Calculated properties

monoclinic LaY₂Ni₄Zn₂ intermetallic (C2/m), (010) facet, 8.2 Å thick film / HSEsol (remark: doubtful: it includes the strain energy of another functional's geometry) / γ_surf 1.5 J/m^2
tetragonal NbSn₂ intermetallic (I4/mcm), (101) facet, 8.6 Å thick film / GGA-PBEsol / γ_surf 1.2 J/m^2
orthorhombic Ir₂NiCu₂Al₅ intermetallic (Amm2), (010) facet, 6.3 Å thick film / r²SCAN / γ_surf 1.5 J/m^2
rhombohedral AgCu₆ intermetallic (R3̄), (112̄0) facet, 10.2 Å thick film / GGA-PBEsol / γ_surf 1.7 J/m^2
orthorhombic cadmium telluride (CdTe) (Pnma), (010) facet, 9.5 Å thick film / GGA-PBEsol / γ_surf 0.2 J/m^2
Sr2Ca2In2N (I41/amd), (110) surface, 9.1 Å film / HSE06 (remark: doubtful: it includes the strain energy of another functional's geometry) / γ_surf 0.8 J/m^2
tetragonal Sc₂Ti₂CBi₂(001) slab (I4/mmm), 22.3 Å thick film / PET-MAD-S 1.6 (machine-learned potential) / γ_surf 0.5 J/m^2
η-Sn₄Au(010) slab (Ccce), 17.6 Å thick film / LDA (remark: doubtful: it includes the strain energy of another functional's geometry) / γ_surf 0.5 J/m^2
orthorhombic TiV₅ intermetallic (Cmmm), (100) facet, 4.3 Å thick film / r²SCAN / γ_surf 2.4 J/m^2
La2Fe3 (P-3m1), (10-10) surface, 10.5 Å film / r²SCAN (remark: doubtful: it includes the strain energy of another functional's geometry) / γ_surf 1.3 J/m^2
tetragonal ScTi₄Rh₅ intermetallic (P4/mmm), (101) facet, 11.7 Å thick film / GGA-PBEsol / γ_surf 2.3 J/m^2
monoclinic AuRbSeS₂(001) slab (C2/c), 13.7 Å thick film / MS0 (remark: doubtful: it includes the strain energy of another functional's geometry) / γ_surf 0.1 J/m^2
AuCu3-type Sn₃Yb(111) slab, 10.7 Å thick film / LDA (VWN) (remark: doubtful: it includes the strain energy of another functional's geometry) / γ_surf 0.7 J/m^2
trigonal potassium rhodium selenide (KRhSe₂) (P3̄m1), (101̄0) facet, 6.6 Å thick film / GGA-PBEsol / γ_surf 0.6 J/m^2
Ba2Pt6GeAs (R-3m), (11-20) surface, 10.0 Å film / r2SCAN+SOC (remark: doubtful: it includes the strain energy of another functional's geometry) / γ_surf 0.9 J/m^2
orthorhombic strontium calcium indium germanide (SrCa₂In₂Ge) (Cmcm), (010) facet, 5.8 Å thick film / PET-MAD-S 1.6 (machine-learned potential) / γ_surf 0.5 J/m^2
tetragonal AgBSe₂(110) slab (I4̄2d), 4.0 Å thick film / TM (remark: doubtful: it includes the strain energy of another functional's geometry) / γ_surf 0.2 J/m^2
tetragonal yttrium manganese silicide (YMn₂Si₂) (I4/mmm), (100) facet, 7.7 Å thick film / HSE12 (remark: doubtful: it includes the strain energy of another functional's geometry) / γ_surf 1.7 J/m^2
tetragonal tantalum molybdenum oxide (Ta₂MoO₆) (P4₂/mnm), (001) facet, 8.5 Å thick film / SCAN+rVV10 (remark: doubtful: it includes the strain energy of another functional's geometry) / γ_surf 2.5 J/m^2
tetragonal hafnium titanium nitride (Hf₄TiN₄) (I4/m), (001) facet, 4.5 Å thick film / PET-MAD-S 1.6 (machine-learned potential) / γ_surf 1.8 J/m^2
monoclinic Ru₂Rh₃Pt₄ intermetallic (C2/m), (100) facet, 5.5 Å thick film / PET-MAD-S 1.6 (machine-learned potential) / γ_surf 2.8 J/m^2
CoAgAl2 (I-4m2), (100) surface, 7.3 Å film / HSE06 (remark: doubtful: it includes the strain energy of another functional's geometry) / γ_surf 1.5 J/m^2
tetragonal Hf₅Fe₄Al intermetallic (P4/mmm), (101) facet, 12.2 Å thick film / HSE06 (remark: doubtful: it includes the strain energy of another functional's geometry) / γ_surf 1.9 J/m^2
orthorhombic VCr intermetallic (Cmmm), (010) facet, 6.2 Å thick film / LDA (VWN) (remark: doubtful: it includes the strain energy of another functional's geometry) / γ_surf 3.3 J/m^2
tetragonal TiPd₂ intermetallic (I4/mmm), (001) facet, 17.2 Å thick film / MACE-MPA-0 (machine-learned potential) / γ_surf 1.4 J/m^2
orthorhombic ScPtAl intermetallic (Pnma), (001) facet, 15.0 Å thick film / HSE06 (remark: doubtful: it includes the strain energy of another functional's geometry) / γ_surf 1.8 J/m^2
Sc2Pt2Ga3Al (Cm), (010) surface, 10.5 Å film / r2SCAN+SOC (remark: doubtful: it includes the strain energy of another functional's geometry) / γ_surf 1.7 J/m^2
rhombohedral calcium bismuth antimonide (Ca₂BiSb) (R3m), (112̄0) facet, 9.8 Å thick film / r2SCAN+SOC (remark: doubtful: it includes the strain energy of another functional's geometry) / γ_surf 0.7 J/m^2
cubic CrRuIrGa intermetallic (F4̄3m), (110) facet, 10.5 Å thick film / LDA (remark: not the ground state; doubtful: it includes the strain energy of another functional's geometry) / γ_surf 2.5 J/m^2
orthorhombic Ti₆CrGa₅ intermetallic (Immm), (001) facet, 12.0 Å thick film / r²SCAN / γ_surf 1.6 J/m^2
trigonal ordered MgSe₀.₅Te₀.₅(112̄0) slab (P3m1), 11.0 Å thick film / r²SCAN / γ_surf 0.4 J/m^2
orthorhombic magnesium zinc oxide (Mg₂ZnO₃) (Cmc2₁), (100) facet, 14.7 Å thick film / MACE-MPA-0 (machine-learned potential) / γ_surf 1.3 J/m^2